According to HSE06-D3(BJ)//r2SCAN+rVV10, the reaction HfH2* + F* + SiH4(g) → HfH3* + SiH3F(g) at a top Hf atom (originally bonded to 5 F and 1 O) on amorphous-phase HfO₂, θ(F) = 6.7 nm⁻² (1.19 nm² cell) (remark: not checked against measurements; one patch of a glass that a learned potential made; the surface is metastable, as it has a lower form) has a ΔE_uptake of the ligand of 0.87 eV.
According to r2SCAN+rVV10, the reaction Al* + F* + Sn(acac)2(g) → Al(acac)* + SnF(acac)(g) at the added Al atom (originally bonded to 5 F) on α-AlF₃(011̄2) carrying one AlF₃ adspecies (1.92 nm² cell) (remark: not checked against measurements; a state may be metastable) has a ΔE_uptake of the ligand of -1.03 eV.
At the RPBE//r2SCAN+rVV10 level, the reaction AlBr* + F* + SiBr4(g) → AlBr2* + SiFBr3(g) at a top Al atom (originally bonded to 3 O and 3 F) on fluorinated alpha-Al₂O₃(0001), 15.3 F/nm² (1.37 nm² cell) (remark: not checked against measurements; a state may be metastable) shows a ΔE_uptake of the ligand of 1.55 eV.